one-shot HSE06 on r2SCAN+rVV10 orbitals and geometries predicts that a freestanding rutile-type GeO2 (P42/mnm) nanosheet with (101) faces and a thickness of 6 cation layers (2×1 supercell, 2 HCl adsorbed on each surface per 46 Å² cell) (remark: not checked against measurements; sensitive to the arrangement of H) has a Δ(E_vac − E_VBM) relative to the bare film (bulk VBM, mean of the two faces) of 0.28 eV.

r2SCAN+rVV10 gives Zn on W's site in free-standing monolayer 2H-WSe2 (remark: a lower bound, as the guest's own compounds aren't counted; not checked against measurements) an uncharged-defect formation energy (W-rich, μ_Zn from bulk hcp Zn) of 4.04 eV and an uncharged-defect formation energy (Se-rich, μ_Zn from bulk hcp Zn) of 2.41 eV.

RPBE on rescaled rev-vdW-DF2 geometries predicts that Ga in place of one Mo atom 0.7 Å below the Mo(111) surface (remark: the same calculation in rev-vdW-DF2 missed its lab check on pure metals) has a ΔE for host + GaH3(g) → host with Ga in place of one Mo + 3/2 H2(g) + Mo(s) of -1.88 eV and a segregation energy ΔE_seg referenced to a like site 5.2 Å beneath the surface (negative values favour this site) of -1.09 eV.

r2SCAN gives wurtzite AlN with hafnium substituted on 6.25% of cation sites and a compensating cation-vacancy concentration of 2.08% of cation sites (stress-free, Al44Hf3N48 SQS supercell, one configuration, monodomain) (remark: not checked against measurements) an elastic modulus C11 of 369 GPa, an elastic modulus C12 of 137 GPa, an elastic modulus C13 of 108 GPa, an elastic modulus C33 of 328 GPa and an elastic modulus C44 of 112 GPa.

r2SCAN+rVV10 gives an N atom (bonded to 2 C and Ti; one of 2 alike) of intact adsorbed Ti(NMe2)4 on Ir(111) with one fcc-bound O atom per four top-layer Ir atoms (2×2 periodicity) (at a coverage of 0.98/nm²) (remark: partly dissociated, with a bond stretched by over 18%) a r(N-C) of 1.45 angstrom, a r(N-Ti) of 1.93 angstrom and a vertical distance above the highest heavy atom of the adsorbate-free surface of 2.6 angstrom.

optB88-vdW//rev-vdW-DF2 gives acetylacetonate transfer from adsorbed Zn(acac) to the Rh(111) surface to leave a bare Zn adatom (acac: acetylacetonate) (remark: the same calculation in rev-vdW-DF2 missed its lab check) a transition-state energy relative to the adsorbed reactant of 0.43 eV.

HSE06 + transition-state theory with a kT/h prefactor predicts that near-interface V_O for SiO2 on the polar c-plane faces of 4H-SiC (3.1 Å into the amorphous SiO2 from interface 1, the Si face, (0001), of 4H-SiC against SiO2, total charge 0, reaction: Si-Si + H2 → Si-H + H-Si) (remark: one path at one site in one model; not checked against measurements) has a log10 of the ZPE-corrected forward rate constant in s⁻¹ at 125 °C of -8.5, a log10 of the ZPE-corrected forward rate constant in s⁻¹ at 400 °C of 0.5, a log10 kr (s⁻¹, ZPE-corrected, T = 125 °C) of -17.7 and a log10 kr (s⁻¹, ZPE-corrected, T = 400 °C) of -5.0.

LAK on r2SCAN geometries predicts that an O atom (bonded to 2 In and 1 Zn at 1.92 to 2.18 Å) in amorphous indium-zinc oxide (1:1 In:Zn) (defect-free quenched configuration #2) (remark: such values missed their lab check; a learned potential made the glass) has an oxygen-17 quadrupolar coupling C_Q of 4.19 MHz.

rev-vdW-DF2 predicts that the decomposition of SiHCl2* into SiCl2* and H* over the Mo/Si-terminated (110) facet of MoSi2 in its tetragonal phase has a breaking Si-H bond distance at the TS of 2.56 angstrom, a ν_imag of the transition state (magnitude, slab frozen) of 204 cm^-1, a Q_ads^TS (Bader, net) of -0.54 e and an E_ZPE(TS) − E_ZPE(IS) of -0.07 eV.

transition-state theory on HSE06-D3(BJ)//r2SCAN+rVV10 predicts that trimethylaluminium adsorbed on a full inhibitor layer of (dimethylamino)trimethylsilane (bound by SiMe3(NMe2) + H* → SiC3H9* + C2H7N; 2.7 per nm²), less one molecule per cell, on OH-terminated amorphous Al2O3 (7.2 OH nm⁻²) (1.11 nm² slab cell, gas phase at 10 Pa) (remark: not checked against measurements; one patch of a glass that a learned potential made; the slab has a lower form; with estimated vibrations) has a common logarithm of the fraction of sites occupied by the intact molecule at equilibrium at 250 °C, disregarding reactions of 0.0.

HSE06 predicts that the (V_{Zn} + N_{O}) complex in wurtzite OZn (space group P63mc) (charge +1, spin 1, about C1 symmetry, nucleus: Zn with 3 O at 1.92 to 1.95 Å and 1 N at 2.14 Å, 2.14 Å from the atom with the most spin) has a ⁶⁷Zn quadrupolar coupling constant CQ of 30.2 MHz, a nuclear quadrupole coupling asymmetry η of 0.21, a Voronoi spin population of the atom of 0.054 electrons, a Ns↑ − Ns↓ in the atom's PAW sphere of 0.009 electrons, a p-orbital spin population in the atom's PAW sphere of 0.022 electrons and a d-orbital spin population in the atom's PAW sphere of 0.017 electrons.

r2SCAN+rVV10//rev-vdW-DF2 gives CCC* + C* formation from the star isomer of C4* on the Al-terminated (110) surface of Al3Ti (star-C4: three bare carbon atoms around a fourth) (remark: not checked against measurements) a reaction energy with each species adsorbed separately of -1.28 eV.